Computed values

Within DFT-r2SCAN, an additional Mg atom in phosphosilicate glass (PSG) containing one P atom for every eight Si atoms (defect charge 0, energetically preferred site of each cell, arithmetic mean over cells) (remark: the glass is a bond-switching model) is found to have a Bader charge of Mg of 1.78 e and a net spin moment of 0 μB.
Within DFT-PBEsol, the Pd vacancy in trigonal Pd2Al3 (space group P-3m1) (remark: the same calculation in r2SCAN missed its lab check on diffusion in compounds; a lower path may exist) is found to have a migration barrier (along c) of 2.38 eV and an activation energy of diffusion, formation plus migration (along c, stoichiometric crystal at 300 °C) of 3.35 eV.
Within r2SCAN+rVV10//rev-vdW-DF2, atomic Cl adsorbed on Mo(321) precovered with 9.0 Cl per nm² (1.11 nm² cell) (remark: the same calculation in rev-vdW-DF2 missed its lab check on clean surfaces; the layer rearranges into a higher form than its reference, and a lower one may exist) is found to have an adsorption energy (negative if bound) of -3.40 eV and a change in adsorption energy from the clean surface (positive if weaker) of 1.49 eV.
Within rev-vdW-DF2, the (110) facet of IrAl, Al/Ir-terminated, with adsorbed NO (slab cell with a surface area of 1.02 nm²) is found to have a work function (7.8 per nm²) of 5.51 eV, a mean Bader charge per adsorbate (7.8 per nm²) of -0.91 e, a work function (9.8 per nm²) of 5.79 eV, a mean Bader charge per adsorbate (9.8 per nm²) of -0.66 e, a work function (11.7 per nm²) of 6.08 eV and a mean Bader charge per adsorbate (11.7 per nm²) of -0.54 e.
Within r2SCAN+rVV10, a shorted capacitor of polar (Pca21) Hf0.5Zr0.5O2 (001) between Ti-ended TiN(111) electrodes (8 cation planes thick, ordered alloy, rock-salt TiN strained to fit the film, abrupt single-domain model, polarization counted from cubic fluorite, with 1 O removed for each outermost cation at its top interface, polarized toward the top interface, at the interface that the polarization points toward) (remark: not checked against measurements; the film reconstructed here) is found to have an areal density of contacts from the film's Zr to the electrode's Ti of 13.9 per nm², a shortest length of contacts from the film's Zr to the electrode's Ti of 2.86 Å, a mean length of contacts from the film's Zr to the electrode's Ti of 3.23 Å, an areal density of contacts from the film's Hf to the electrode's Ti of 13.9 per nm², a shortest length of contacts from the film's Hf to the electrode's Ti of 2.88 Å and a mean length of contacts from the film's Hf to the electrode's Ti of 3.27 Å.
Within r2SCAN+rVV10, a Hf atom (in Cl3Hf; bonded to 3 Cl, and to 2 O of the surface) of the adsorbed product of the step O-H* + HfCl4 → O-HfCl3* + HCl on hydroxyl-covered anatase TiO2(001) with a terminal OH density of 4.7 × 10¹⁴ cm⁻² (coverage 0.78 × 10¹⁴ cm⁻²) (remark: the real surface's full reconstruction is left out; the product may have lower forms) is found to have a shortest bond length Hf-Cl of 2.34 Å, a longest bond length Hf-Cl of 2.39 Å, a shortest bond length Hf-O (to the surface) of 1.95 Å, a longest bond length Hf-O (to the surface) of 2.18 Å and a height above the adsorbate-free surface's top heavy atom of 1.4 Å.
The band of the antisymmetric C-H stretch of CH3 bonded to Si (6 modes per cell) at the reacting site after the step SiMe3(NMe2) → SiMe3* + NMe2* on clean silicon (100) surface with p(2×2) dimer buckling (1.2 nm² per periodic cell) was studied in r2SCAN+rVV10 (remark: not checked against measurements; this method's intensities are noisy on Si and Ge, and weak ones by twofold or more; the product may have lower forms), where its infrared intensity (per cell, field normal to the surface) equals 12 km/mol.
substitutional N at the O site in a-InGaZnO with In:Ga:Zn = 5:1:3 (in place of an O atom that was bonded to two Zn (1.90, 2.10 Å) and two In (2.11, 2.15 Å)) was studied in DFT-HSE06 (remark: a learned potential made the glass; not checked against measurements, and a related check on crystals missed; one site in one model), where its transition level above valence band (+1/-1) equals 1.56 eV.
Within transition-state theory on optB88-vdW//r2SCAN+rVV10, Mo(CO)6 adsorbed on a full inhibitor layer of butyltrihydroxysilane (bound by Si(nBu)(OH)3 → SiC4H11O3* + ½ H2; 5.4 per nm²), less one molecule per cell, on clean tungsten (110) surface (in-plane cell area 1.48 nm²) (remark: not checked against measurements; the reference layer relaxed to a lower form; with estimated vibrations) is found to have a Arrhenius activation energy of molecular desorption (250 °C) of 0.66 eV, a log10 of the rate constant of molecular desorption in s⁻¹ (150 °C) of 8.6, a log10 of the rate constant of molecular desorption in s⁻¹ (250 °C) of 10.1 and a log10 of the rate constant of molecular desorption in s⁻¹ (350 °C) of 11.1.
The reaction O-H* + Mo(PhEt)2 → O-Mo(PhEt)(PhEt·H)* (Mo(PhEt)2 = bis(ethylbenzene)molybdenum) at a full inhibitor layer of trimethoxy(propyl)silane (bound by Si(nPr)(OMe)3 + H* → SiC5H13O2* + CH4O; 2.8 per nm²) on amorphous SiO2 surface with an OH density of 4.1 nm⁻² (in-plane cell area 1.45 nm²) was studied in HSE06-D3(BJ)//r2SCAN+rVV10 (remark: not checked against measurements; one patch of a glass that a learned potential made; the slab has a lower form), where its reaction energy (from the separated reactants to the adsorbed products) equals 2.69 eV.
Within HISS, an N vacancy near the interface of Si3N4 on the polar faces of GaN (6.0 Å into the GaN from interface 2, the N face, (000-1), of GaN against Si3N4, at a site bonded to 4 Ga, Fermi level at the VBM of GaN, against N2 molecules) (remark: one site in one model; not checked against measurements) is found to have a formation energy (charge +3) of -0.38 eV, a formation energy (charge +2) of 0.40 eV, a formation energy (charge +1) of 1.15 eV, a formation energy (charge 0) of 4.68 eV and a formation energy (charge -1) of 8.30 eV.
Within DFT (LDA), anatase TiO2 with 1 S for O in 8 formula units (stress-free, space group Cm, the ideal anatase cell's axes a ≤ b, single domain at 0 K and fixed strain) (remark: the same calculation in r2SCAN+rVV10 missed its lab check; a very soft mode makes the permittivity uncertain along one axis; functionals give different space groups; the cell is polar, so this may be a frozen ferroelectric's response) is found to have a lowest principal static permittivity of 28.0, a middle principal static permittivity of 39.8 and a highest principal static permittivity of 178.
Na on Al's site in zinc-blende AlP (space group F-43m) (charge -2, no free-carrier scattering, 1e20 defects/cm³) was studied in PBEsol (partly with r2SCAN force constants) + T-matrix and Boltzmann transport (remark: the same calculation in r2SCAN missed its lab check on dopants that give free carriers; the defect's scattering is probably a little low), where its mean phonon-defect scattering rate (1 THz) equals 0.49 ns⁻¹, its mean phonon-defect scattering rate (1.5 THz) equals 4.4 ns⁻¹, its mean phonon-defect scattering rate (2 THz) equals 230 ns⁻¹, its mean phonon-defect scattering rate (3 THz) equals 100 ns⁻¹, its mean phonon-defect scattering rate (4 THz) equals 99 ns⁻¹ and its mean phonon-defect scattering rate (6 THz) equals 82 ns⁻¹.
The reaction Y-O + H2O → Y-OH + H-O of one molecule with one Y-O bond in glassy Y2O3 (at one 2.49 Å bond picked as typical, with the attacked Y bonded to 5 O, and the leaving O to 4 Y at angles of 102°, 114° and 115° to the bond, in the product) was studied in r2SCAN+rVV10 (remark: a learned potential made the glass; other bonds change too; the molecule falls apart with no barrier; the attacked bond doesn't fully break), where its Bader charge of the attacked Y equals 2.17 e, its Bader charge of the leaving O equals -1.44 e, its Bader charge of the molecule's O equals -1.41 e and its Bader charge of the transferred H equals 0.62 e.
Within DFT-PBEsol, a supported cluster of 4 copper atoms on bare β-Mo2N(001) (lowest in energy among the heaped or upright isomers) (remark: the heaped form may be barely stable, or a saddle) is found to have a shortest Cu-Cu distance within the cluster of 2.32 Å, a shortest distance to a surface N atom of 1.93 Å, a net Bader charge on the cluster of -0.05 e, a net Hirshfeld spin moment on the cluster of 0.0 μB and an adhesion energy against the free cluster frozen in this shape (positive if bound) of 6.85 eV.
Within DD-RSH-CAM, Mo in an interstitial position in trigonal tellurium (remark: an unsure finite-size correction; a lower state may be missing; a charge may not be stable; this method missed its lab check on levels) is found to have a zero phonon line (electron capture at charge +2) of 0.29 eV, a relaxation energy (electron capture at charge +2) of 0.07 eV, an emission peak if radiative (electron capture at charge +2) of 0.22 eV and an emission width at 300 K (electron capture at charge +2) of 0.14 eV.